compound & case & method & average interatomic distance in the bonds that stretch [Å] \\
\hline
hydroxylated α-cristobalite SiO2(101) (single silanols, 4.9 OH/nm²) & band of the Si-O stretch of O bonded to Hf and Si (mixed with the Hf-O stretch of O bonded to Hf and Si; one mode per cell) at the reacting site before the step O-HfI3* + H2O → O-HfI2(OH)* + HI (earlier: HfI4 binds at O-H and loses I as HI), 1.6 nm² surface cell & rev-vdW-DF2 & 1.633 \\